compound; space group; case; method; result
ScNb3; P2/m; -1% strain applied along the [100] axis; PET-OMat-S (machine-learned potential); "strain energy per atom 0.492 meV/atom; uniaxial stress (tension positive) -0.841 GPa"
Al4PSbAs2; I-4; ε_biax = +2.4% in the (001) plane, all other strains zero; GFN1-xTB (tight binding); "strain energy per atom 11.31 meV/atom; mean in-plane stress (negative in compression) 3.129 GPa"